Simulation summary

According to DFT (LDA), GeSb2S4 (R3m) (+0.5% uniaxial strain along [0001]) (remark: doubtful: the gap is so narrow that the bands may be inverted) has an electron effective mass m* of 0.16 mₑ.
At the DFT-PBEsol level, hexagonal As2Cu4Se (No. 187) shows a mean atomic volume of 18.0 Å³/atom.